Simulation summary

Formula	Case	Method	Remark	Isotropic HFCC of ⁶⁷Zn [MHz]	⁶⁷Zn hyperfine tensor eigenvalue closest to zero [MHz]	Intermediate-magnitude principal value of the ⁶⁷Zn hyperfine tensor [MHz]	⁶⁷Zn HFC tensor principal value of greatest magnitude [MHz]
amorphous Ga-Zn oxide (Ga:Zn = 1:5)	Zn atom (neighbours O at 1.91, 1.92 and 1.95 Å; nearest metal Zn at 2.89 Å; 1.85 Å from the defect) at an O vacancy (charge +1; the missing O was bonded to 1 Ga and 2 Zn; nearest metals Ga at 1.7 Å, Zn at 1.9 Å, Zn at 2.0 Å, Ga at 3.1 Å and Zn at 3.2 Å)	LAK on r2SCAN geometries	not checked against measurements; a learned potential made the glass; the isotropic part lacks core polarization; this form is never the stable one in HSE06	22.4	15.6	17.4	34.3
amorphous InGaZnO4 of low density (4.75 g/cm³)	Zn atom (neighbours O at 1.90, 1.99, 2.01 and 2.02 Å; nearest metal In at 2.97 Å; 4.32 Å from the defect) at an O vacancy (charge +1; the missing O was bonded to 1 In and 2 Zn; nearest metals In at 1.9 Å, Zn at 2.4 Å, Zn at 2.7 Å, Ga at 3.2 Å and Ga at 3.4 Å)	DFT (r2SCAN)	not checked against measurements; a learned potential made the glass; the isotropic part lacks core polarization; this form is never the stable one in HSE06	23.2	22.4	22.7	24.5